Simulation summary

a-InGaZnO$_4$ (cooling rate 270 K/ps), O atom (bonded to 1 In, 1 Ga and 1 Zn; to 2 In, 1 Ga and 1 Zn without the defect; 3.06 Å from the defect) at an O vacancy holding two H (charge 0; as two H on metals; the missing O was bonded to 2 In and 1 Ga; nearest metals Ga at 1.8 Å, In at 2.3 Å, Zn at 2.8 Å, In at 2.9 Å and Zn at 3.5 Å) by r2SCAN (remark: not checked against measurements; a learned potential made the glass; includes a lasting rearrangement of the glass; with the core hole its sign may differ) -> O 1s XPS binding energy shift (initial-state approximation) referenced to the mean of all O sites in the defect-free film -0.17 eV, O 1s binding energy shift without final-state effects, relative to the same atom in the absence of the defect -0.32 eV
CO$_2$ on clean Co(0001), coverage 1.19 × 10¹⁴ cm⁻², molecular state by rev-vdW-DF2 (remark: the same calculation in r2SCAN+rVV10 missed its lab check) -> adsorption energy E$_{ads}$ (negative = exothermic) -0.15 eV
4H-silicon carbide, gallium substitutional on carbon (Ga$_{C}$), 4H, hexagonal C site, charge state -1 by PBEsol -> Ga–Si interatomic distance (3 closest Si neighbours) 2.13 Å, Ga–Si bond-stretching force constant (3 nearest Si neighbours) 16.8 eV/Å², Ga–Si distance (4th nearest Si atom) 2.15 Å, bond-stretching force constant k between Ga and its 4th closest Si atom 14.8 eV/Å²
surface step Al(C$_2$H$_5$)* + H* → Al* + C$_2$H$_6$* on an IrAl(110) surface terminated by both Al and Ir by rev-vdW-DF2 (remark: this method missed its lab check) -> transition-state energy relative to the separately adsorbed reactants 1.85 eV
D023 Pd$_3$Tl, structure optimized with r2SCAN by r2SCAN + SOC + Boltzmann transport with a constant mean free path (remark: the same calculation in r2SCAN missed its lab check) -> apparent carrier density 1/(e·abs(⟨R$_H$⟩)) at 295 K 0.413 ×10²² cm⁻³, μ$_H$/λ at 295 K (mean free path λ in nm) 3.96 cm²/Vs
non-crystalline In–Ga–Zn oxide with [In]:[Ga]:[Zn] = 5:1:3, O atom (bonded to 2 In and 1 Ga; 2.76 Å from the defect) at interstitial H (charge +1; as a hydroxyl; nearest metals Zn at 2.2 Å, Ga at 2.5 Å, In at 2.7 Å, In at 2.7 Å and In at 2.7 Å) by r2SCAN (remark: such values missed their lab check; a learned potential made the glass; the structure isn't a minimum in HSE06) -> ¹⁷O quadrupolar coupling constant C_Q 5.43 MHz, electric-field-gradient (EFG) asymmetry η 0.59
bare W(110), reaction C5H7O2* + NH3 → Hacac + NH2* at a full inhibitor layer of acetylacetone (enol) (bound by Hacac → C5H7O2* + ½ H2; 2.7 per nm²), 1.48 nm² cell, gas at 10 Pa by transition-state theory on rev-vdW-DF2//r2SCAN+rVV10 (remark: r2SCAN+rVV10 missed its lab check on layers' densities and losses; the loss may only thin the layer) -> log10 of the site-normalized net reaction rate in s⁻¹ at 150 °C, with competing channels neglected -12.2, log10 of the site-normalized net reaction rate in s⁻¹ at 250 °C, with competing channels neglected -8.4, log10 of the site-normalized net reaction rate in s⁻¹ at 350 °C, with competing channels neglected -5.8, log10 of the site-normalized net reaction rate in s⁻¹ at 450 °C, with competing channels neglected -3.9
fluorinated monoclinic HfO2(001), with 7.6 bridging F per nm², recoil ejection of O from the surface, PKA: O with 2 O–Hf bonds to the surface, depth from topmost atom: 0.21 Å, E$_{PKA}$ = 10.74 eV, direction: outward normal, cell: 1.06 nm², temperature: 0 K, one trajectory by r2SCAN molecular dynamics -> rise in potential energy 65.53 fs into the simulation 9.64 eV
bare Cu(111), inhibitor layer of (diethylamino)trimethylsilane (bound by SiMe3(NEt2) → SiC7H18N* + ½ H2), 1.48 nm² cell by RPBE//r2SCAN+rVV10 (remark: r2SCAN+rVV10 missed its lab check on layers' densities and losses; the full layer is unfavourable at 200 °C and 100 Pa; this layer may not form) -> saturation coverage θ$_{sat}$ (filled until no sites remain or further molecules gain over 0.5 eV less than the first) 0.7 molecules per nm²
fcc Ir(100) under a thin melt-quenched IrO2 layer, layer of 43 atoms per nm², mean of 2 samples, 118 Å² surface cell by r2SCAN (remark: a learned potential made the layer) -> mean Ir–Ir bond distance between adsorbed atoms and the substrate 2.85 Å, mean Ir-O nearest-neighbour distance for bonds between added atoms and the substrate 2.02 Å
an O vacancy in amorphous In-Ga-Zn oxide (In:Ga:Zn = 1:2:1), 171-atom sample no. 2, Fermi level at the conduction band minimum, against ½O2 by r2SCAN (remark: a learned potential made the glass; not checked against measurements; corrected for the glass's own relaxation) -> ΔE$_f$(min) + ΔE$_m$(long-range) for charge state +2 3.04 eV
Zn/O co-substituted wurtzite GaN (8.33% of cation sites Zn, 8.33% of anion sites O), fully relaxed, single Ga$_{44}$Zn$_4$N$_{44}$O$_4$ SQS by r2SCAN+rVV10 -> mean Z*$_⊥$(Ga), perpendicular to c 2.64 e, mean Z*$_{zz}$ of Ga (z ∥ c) 2.77 e, mean Z*$_⊥$(Zn), perpendicular to c 1.95 e, mean Z*$_{zz}$ of Zn (z ∥ c) 2.07 e, mean Z*$_⊥$(N), perpendicular to c -2.59 e, mean Z*$_{zz}$ of N (z ∥ c) -2.72 e
Ti5Si3 [P63/mcm], interstitial Sn by optB86b-vdW on r2SCAN geometries (remark: not checked against measurements; it pushes an atom of Si off its site) -> dissolution energy of Sn, referenced to bulk Sn 0.87 eV
cubic rocksalt (B1) ZnO with 33.3% magnesium substitution on the cation sublattice, fully relaxed, single Zn$_{32}$Mg$_{16}$O$_{48}$ SQS by r2SCAN+rVV10 (remark: not checked against measurements) -> cell parameter a 4.235 Å
Si(111), with one H on each top Si atom, after replacing 7.8 H per nm² by F, removal of one surface atom as SiF4(g), 1.15 nm² cell by r2SCAN+rVV10 (remark: not checked against measurements; an upper bound) -> removal energy at the easiest site found, with any ligands taken from the surface 4.76 eV
[CoF(OH)(H$_2$O)$_4$]+ (solvent: water), octahedral coordination, spin singlet by B3LYP-D4/C-PCM with no outer waters -> maximum harmonic vibrational wavenumber 3791 1/cm